Calculated properties

crystal & method & remark & shortest Ir_ads–Ir_surf distance [Å] & d$_{min}$(C–Ir), adsorbate C to surface Ir [Å] & longest intra-adsorbate Ir-C bond length [Å] & longest intra-adsorbate C-C bond length [Å] \\
\hline
Ir(CH$_{2}$CHCH$_{2}$)$_{2}$(CH$_{2}$CHCH) on Ir(211) & rev-vdW-DF2 & some starts fell apart, so it may be short-lived & 2.64 & 2.10 & 2.15 & 1.49 \\